Simulation summary

Compound & Case & Theory & Remark & Reaction energy (from the separated reactants to the adsorbed products) [eV] \\
\hline
Cu$_2$O(100) with 5.6×10¹⁴ cm⁻² bridging OH (copper native oxide model) & reaction MoOCl4 → MoOCl3* + Cl*, 1.43 nm² cell & r2SCAN+rVV10 & not checked against measurements & -2.33 \\